formula, symmetry, system, theory, remark, surface energy [J/m2]
Ba5Ge2N6, "C2/m, monoclinic", (20-1) surface, r2SCAN+rVV10, perhaps lowered by a distortion, 0.64